{"formula": "monoclinic tungsten dioxide(100) slab", "case": "outermost layer O, subsurface W", "xc": "r²SCAN+U", "moment within spheres of topmost atoms (W) [μB]": 0.79}
{"formula": "hexagonal potassium hexafluoromanganate(10-10) slab", "case": "outermost layer a half layer of K, subsurface F", "xc": "r²SCAN+U", "moment within spheres of topmost atoms (Mn) [μB]": 2.48}
{"formula": "beta-BaV2(P2O7)2(01-1) slab", "case": "outermost layer O (out of VO), subsurface V (out of VO) and O", "xc": "r²SCAN+U", "moment within spheres of topmost atoms (V) [μB]": 1.44}
{"formula": "monoclinic Ti3Te4(40-1) slab", "sg": "C2/m, monoclinic", "case": "outermost layer a half layer of TiTe2, subsurface Ti", "xc": "r²SCAN+rVV10", "moment within spheres of topmost atoms (Ti) [μB]": 1.21}
{"formula": "trigonal LaFeN2(01-12) slab", "sg": "P3_121, trigonal", "case": "outermost layer N, subsurface N and FeN", "xc": "r2SCAN", "moment within spheres of topmost atoms (Fe) [μB]": 1.83}
{"formula": "monoclinic Y2Co(20-1) slab", "sg": "C2/m, monoclinic", "case": "outermost layer Y, subsurface Y and Co", "xc": "r2SCAN", "moment within spheres of topmost atoms (Co) [μB]": 1.28}
{"formula": "triclinic Gd2Zn(SO4)2(TeO3)2(001) slab", "sg": "P-1, triclinic", "case": "outermost layer Gd, subsurface O", "xc": "r2SCAN", "moment within spheres of topmost atoms (Gd) [μB]": 6.85}
{"formula": "DyCoC", "sg": "P42/mmc", "case": "(101) surface, ending in half a plane of Co over Dy", "xc": "r2SCAN", "remark": "4f moments left out", "moment within spheres of topmost atoms (Co) [μB]": 1.62}
{"formula": "PuSi", "sg": "Pnma", "case": "(210) surface, ending in Si over Pu", "xc": "r2SCAN", "moment within spheres of topmost atoms (Pu) [μB]": 5.12}
{"formula": "monoclinic MgTi5O10(001) slab", "sg": "P2_1/m, monoclinic", "case": "outermost layer 2 O, subsurface O", "xc": "r2SCAN", "moment within spheres of topmost atoms (Ti) [μB]": 0.59}
{"formula": "monoclinic Y2AlCrO6(10-1) slab", "sg": "P2_1/c, monoclinic", "case": "outermost layer 2 O, subsurface O", "xc": "r²SCAN+U", "moment within spheres of topmost atoms (Cr) [μB]": 2.33}
{"formula": "cubic Cu6GaO8(100) slab", "sg": "Fm-3m, cubic", "case": "outermost layer a half layer of Cu2Ga, subsurface 2 O", "xc": "r2SCAN", "moment within spheres of topmost atoms (Cu) [μB]": 0.12}